Calculated properties

We ran DFT (r2SCAN) on ZrSrN2 in R-3m, #166 and found that its mh* (Fröhlich model) is 0.55 m0 and its me* (Fröhlich model) is 0.33 m0.
We ran DFT (r2SCAN) on BiO2 in C2/c, #15 and found that its mh* (Fröhlich model) is 2.8 m0 and its me* (Fröhlich model) is 0.80 m0.